Computed values

| crystal | symmetry | theory | result |
|---|---|---|---|
| orthorhombic CaAu$_{4}$Zn | Cmcm | DFT-r2SCAN | magnitude of e²qQ/h at the Zn site 10.0 MHz; max. NQR freq. (Zn) 2.98 MHz |
| monoclinic CrVSe$_{4}$ | P2/m | r2SCAN+rVV10 | μ_0M_s 0.32 T; spin polarization P at the Fermi energy 67 % |
| tetragonal KFeIrP$_{2}$ | I$\bar{4}$m2 | DFT-r2SCAN | formation energy per atom -0.62 eV per atom |
| hexagonal Y$_{3}$CuIn$_{5}$ | P$\bar{6}$2m | DFT-r2SCAN | L* 76; CIELAB a* (+ red, − green) 0.00; yellowness (b*) -2; C* (CIELAB color) 2 |